Calculated properties

Within GGA-PBE, the L10 CoPt (1 1 0) surface (9.4 Å film) is found to have a work function φ of 5.08 eV.
A sheet of TaSnSe4 (space group P2/m) (1 layer) was studied in r²SCAN+rVV10, where its work function φ equals 5.39 eV.
Within r2SCAN meta-GGA, the (100) surface of Si2CGe (space group Pmn21) (5.0 Å film) is found to have a work function φ of 4.98 eV.
A (1 1 1)-oriented surface of awaruite (Ni3Fe) (4.0 Å film) was studied in DFT-LDA, where its work function φ equals 5.04 eV.
A sheet of MoReS4 (space group Pmmn) (1 layer) was studied in rev-vdW-DF2, where its work function φ equals 4.50 eV.
A two-dimensional (2D) nanosheet of HfTe2 (hafnium telluride) (space group P-3m1) (3 layers) was studied in DFT-LDA, where its work function φ equals 5.05 eV.
Within GGA-PBE, a (1 0 0)-oriented surface of LaRhGe3 (lanthanum rhodium germanide) (space group I4mm) (6.7 Å film) is found to have a work function φ of 3.92 eV.
the ordered Zr0.5Hf0.5N (1 1 0) surface (space group P4/mmm) (4.5 Å film) was studied in GGA-PBE, where its work function φ equals 2.63 eV.